Calculated properties

Compound; Space group; Case; Functional; Remark; Result
the gas-phase dissociative ionization e⁻ + GeCl(OMe) → GeCl⁺ + OCH3 + 2 e⁻; -; -; r2SCAN-D4//ωB97X-D3(BJ); not checked against measurements; 0 K thermochemical threshold energy 11.25 eV
O-transfer step from adsorbed WO2I to the W(110) surface, WO2I* → WOI* + O*; -; -; rev-vdW-DF2; this method puts whole depositions too far uphill; ΔE_rxn (species adsorbed separately) -1.03 eV
β-Si3N4(10-10) with 4.5 NH2 and 4.5 NH per nm²; -; reaction N-H* + Hf(NMe2)4 → N-Hf(NMe2)3* + HNMe2 (first ligand exchange), 1.32 nm² cell; r2SCAN+rVV10; -; "zero-point vibrational energy (ZPVE) correction to the barrier height, measured from the adsorbed state -0.09 eV; change in the transition-state energy on including ZPE, versus separated reactants -0.10 eV; zero-point vibrational contribution to ΔE_ads in the pre-reaction state -0.01 eV; zero-point vibrational contribution to the energy of reaction, from isolated reactants to isolated products -0.01 eV"
the reaction HCl* → Cl* + H* on Rh(211); -; -; rev-vdW-DF2; "this method missed its lab check; no saddle, as the path falls straight to the products; a reactant or product has no intact minimum"; top of the proposed energy profile, with the gas-phase reactant as the zero of energy -0.46 eV
otherwise H-terminated Si(110); -; "reaction SnCl2(g) → SnCl2* (addition to dangling bonds; the Sn atom bridges the two sites) at two bonded surface atoms (bare Si and bare Si), 1.25 nm² cell"; HSE06-D3(BJ)//r2SCAN+rVV10; "not checked against measurements; one of the step's bonds has already formed"; adsorption energy before reaction (negative if bound) -1.18 eV
OH-terminated m-HfO2(001) (7.6 bridging OH nm⁻²); -; "C atom (in C8H25HfN4; bonded to 3 H and N; C-N 1.47 Å; one of 2 alike) of reacted Hf(NMe2)4 (turned into C8H25HfN4 (with H from the slab, on Hf and O)), coverage 0.95 per nm²"; r2SCAN ΔSCF on r2SCAN+rVV10 geometries; "its lab check passed, but had no case like this; other products may be lower"; C 1s BE (vs. E_vac of the adsorbate-free surface, one-point calibration to experiment) 290.01 eV
bare Co(0001); -; "tetrakis(dimethylamido)hafnium adsorbed on a full inhibitor layer of (dimethylamino)trimethylsilane (bound by SiMe3(NMe2) → SiC5H14N* + ½ H2; 2.0 per nm²), 1.47 nm² cell, gas at 10 Pa"; transition-state theory on optB88-vdW//r2SCAN+rVV10; "not checked against measurements; with estimated vibrations"; log10 θ_eq of the intact molecule at 250 °C, neglecting reactions -5.5
removal of one fluorine atom from an isolated CF2Br2 molecule to leave CFBr2; -; -; B2GP-PLYP-D3(BJ)//ωB97X-D3(BJ); not checked against measurements; BDE at 0 K 4.73 eV
a free-standing (101) film of 6 cation layers cut from rutile (P42/mnm) TiO2; -; 2×1 cell, with 7 H2O taken up on each face per 50 Å² cell; LDA on r2SCAN+rVV10 geometries; the same calculation in r2SCAN+rVV10 missed its lab check; "γ_surf (mean of both faces, relative to the crystal and free H2O at 0 K) -1.61 J m⁻²; [E(slab + n H2O) − E(bare slab) − n E(H2O)]/n -1.326 eV"
α-OSn; #129; S_O center; DD-RSH-CAM; -; "nearest-neighbour S–Sn distance, charge state 0 2.51 Å; S displacement from the ideal lattice site, charge state 0 0.34 Å"
reaction Ir(acac)3* → Ir(CH3C(O)CC(CH3)O)(acac)2* + H* on Ir(111) precovered with 5.0 O per nm²; -; 1.61 nm² cell, acac: acetylacetonate; RPBE//rev-vdW-DF2; the reactant is unbound in this method, so this means little; transition-state energy relative to the adsorbed reactant 0.99 eV
a-InGaZnO (In:Ga:Zn = 1:4:1) with one O atom replaced by N; -; mean over sites; HSE; "a learned potential made the glass; not checked against measurements, and a related check on crystals missed; a single hole may be bound too weakly"; effective U parameter (correlation energy) 0.01 eV
attack of OH⁻ in water that breaks the Si-Si bond (SiH2-SiH2) of cyclic SiH2(SiH2)5 (an a-Si cluster model); -; 3 further explicit waters, etchant at 1 mol/L, associative path; ωB97M-V/SMD//B3LYP-D4; "this method missed its lab check; the change with temperature is unreliable"; "ΔG‡ at 80 °C (maximum rise in G from the reactants or any prior minimum) 63.0 kJ mol⁻¹; log10 k (Eyring, per bond, k in s⁻¹, 80 °C, 1 M etchant) 3.5"
epitaxial Al0.25Ga0.75N constrained to the in-plane lattice of its GaN(0001) substrate; -; "Ga atom (bonded to 3 N at 1.96 to 2.00 Å; 1.9 Å from the defect's centre; 1.6 Å into the GaN from the interface at the N face (000-1) of GaN) at an N vacancy (charge 0; spin moment 1 μB; 0.9 Å into the GaN from the interface at the N face (000-1) of GaN) in a stack"; PBEsol ΔSCF on HSE06 geometries; "atoms' shifts narrowly missed their lab check; one small model of the interface; the alloy is an ordered stand-in"; "initial-state contribution to the Ga 2p core-level shift relative to the same atom without the defect 0.35 eV; final-state relaxation contribution to the Ga 2p BE shift vs. the same atom with no defect -0.59 eV"
Ba-substituted perovskite SrHfO3 (4 Ba on Sr sites per 8 formula units); -; one quasi-random cell, stress-free, space group Pmm2; DD-PBE0 on r2SCAN+rVV10 geometries; not checked against measurements; calculated E_g 5.92 eV
MoF5/Si2H6 thermal ALD process for Mo on Mo(110); -; doses: 10 Pa for 2 s then 100 Pa for 10 s, with 5 s purges; a mean-field microkinetic model on optB88-vdW//rev-vdW-DF2 (worse than guessing on published processes); "this model missed its lab check; some by-products' volatility is assumed; self-limited growth; the outcome rests on a by-product's vapour pressure, which is very unsure"; net Mo growth per cycle at 200 °C 9.1 atoms/nm²
α-cristobalite SiO2(101) surface with 4.9 single silanols/nm²; -; "etch step (*O)3GeF + H2O(g) → (*O)2GeF(OH) + *OH (H2O breaking the Ge-O back bond; Ge in place of the reacting Si atom), 1.63 nm² cell"; transition-state theory on HSE06-D3(BJ)//r2SCAN+rVV10 with a CCSD(T) cluster correction; "r2SCAN+rVV10 missed its lab check on barriers; a higher saddle may lie on the way"; "log10 of the elementary-step rate per free surface site in s⁻¹ from the gas at p = 1 Torr and T = 25 °C -14.2; log10 of the elementary-step rate per free surface site in s⁻¹ from the gas at p = 1 Torr and T = 250 °C -7.4; log10 of the elementary-step rate per free surface site in s⁻¹ from the gas at p = 1 Torr and T = 600 °C -3.6; log10(k/s⁻¹) for barrier crossing from the adsorbed state at 25 °C -13.9; log10(k/s⁻¹) for barrier crossing from the adsorbed state at 250 °C -2.9; log10(k/s⁻¹) for barrier crossing from the adsorbed state at 600 °C 3.0"
gas-phase dissociative electron attachment e⁻ + MoCl3(OtBu) → MoCl2(OtBu)⁻ + Cl; -; -; PBE0-D3(BJ)//ωB97X-D3(BJ); not checked against measurements; 0 K thermochemical threshold energy 1.87 eV
the reaction NiCl* → Ni* + Cl* on Ni-terminated δ-Ni2Si(100) (axes b < a < c); -; -; optB88-vdW//rev-vdW-DF2; the same calculation in rev-vdW-DF2 missed its lab check; transition-state energy relative to the adsorbed reactant 0.20 eV
a-InGaZnO (In:Ga:Zn = 3:1:1); -; "Ga atom (bonded to 4 O; 3.27 Å from the defect) at interstitial H (charge -1; as a hydroxyl; nearest metals In at 2.4 Å, In at 2.5 Å, In at 2.9 Å, Ga at 2.9 Å and Ga at 3.3 Å)"; r²SCAN; "not checked against measurements; a learned potential made the glass; metals trap two of the electrons, and in HSE06 such forms are almost never as stable as charge +1; without the cell's charged background, about 0.2 eV higher per unit of positive charge; with the core hole its sign may differ"; "Ga 1s binding energy shift without final-state effects, relative to the Ga average in the defect-free film 0.41 eV; defect-induced initial-state shift in the Ga 1s binding energy of the same atom 0.08 eV"
B- and P-doped silica glass with B:P:Si = 3:2:14 (simulated as Si28B6P4O75); -; reaction P-O + HF → P-F + H-O of one molecule with one P-O bond, at one 1.56 Å bond picked as typical, with the attacked P bonded to 4 O, and the leaving O to 1 P and 1 Si at an angle of 151° to the bond, at the transition state; r2SCAN+rVV10; "the glass is a bond-switching model; other bonds change too; the highest of 3 saddles; the H passes by way of another atom; a higher saddle may lie on the way"; "net charge on the attacked P by Bader partitioning 3.74 e; Bader charge of the leaving oxygen -1.50 e; Bader charge on the F atom of the molecule -0.82 e; net atomic charge of the transferred H from Bader analysis 0.68 e"
O + Se system (two neutral atoms in free space); -; lowest electronic state found, relative to the separate atoms; scalar-relativistic MP2; not checked against measurements; "V(r = 0.45 Å) 763.5 eV; V(r = 0.5 Å) 560.4 eV; V(r = 0.6 Å) 321.4 eV; V(r = 0.7 Å) 193.6 eV; V(r = 0.8 Å) 114.1 eV; V(r = 0.9 Å) 64.19 eV"
gaseous MoSF⁻; -; quintet, anion of: fluorosulfidomolybdenum; ωB97X-D3(BJ); a ground state's spin is unsure; "Hirshfeld atomic charge of Mo 0.09 e; Hirshfeld atomic charge of S -0.68 e; Hirshfeld atomic charge of F -0.41 e; Hirshfeld spin population on the Mo atom 3.79; Hirshfeld spin population on the S atom 0.12; Hirshfeld spin population on the F atom 0.09"
clean C54-TiSi2(001); -; "C atom (in C2H6NSn; bonded to 3 H and N, and to Ti of the surface) of reacted Sn(NMe2)4 (split into C2H6NSn (on Si and Ti), 2 × C2H6N (on Ti) and C2H6N (on Si)), coverage 0.64 per nm²"; PBEsol ΔSCF on r2SCAN+rVV10 geometries; "not checked against measurements; the thin slab distorts; the surface is metastable, as it has a lower form; other products may be lower"; C 1s core-electron binding energy shift (ΔCEBE) relative to C attached to 3 H and one N in gaseous TDMASn, corrected by adding the work function of the surface without adsorbates -1.37 eV